Simulation summary

Crystal, Space group, Method, Mixing energy relative to In2AsSb and Al2AsSb in the P-4m2 structure [meV/atom]
AlIn3As2Sb2, Fmm2, GGA-PBEsol, 2.630